DFT results

With HISS, we obtain for a near-interface H interstitial at SiO2 on GaN(1-100) (0.9 Å from interface 2 in a-SiO2, bonded to 1 O for q = +1 and to 1 Si for q = -1) (remark: one site in one model; its depth differs with its charge; the same calculation in HSE06 missed its lab check) an ε(+1/-1) − E_VBM, GaN of 3.52 eV.